Calculated properties

1. L12 TaCo3, +1.5% shear strain between [001] and [110]: WC+SOC DOS within ~0.2 eV of E_F 0.977 states/eV per atom, avg. Fermi velocity v_F 2.519 10⁵ m/s